Computed values

[rev-vdW-DF2//r2SCAN+rVV10] OH-terminated amorphous SiO2 (4.1 OH nm⁻²), butylsilane adsorbed, 1.45 nm² cell (remark: not checked against measurements; one patch of a glass that a learned potential made; the slab has a lower form): molecular ΔE_ads (negative for binding) = -0.67 eV